{"formula": "intermediate in the aqueous cleavage of the Al-As bond of AlCl2(H2O)-AsH2 (a cluster model of AlAs) by acid hydrolysis with H3O⁺", "case": "3 further explicit waters, etchant at 1 mol/L, hydrolysis; at this point: with the bond whole and no new group other than water on the metal", "xc": "ωB97M-V/SMD//B3LYP-D4", "Al-As WBO (bond to leaving group)": 0.49, "net atomic charge of the aluminum centre from intrinsic atomic orbitals [e]": 1.08, "intrinsic atomic orbital (IAO) charge of the departing arsenic [e]": 0.30}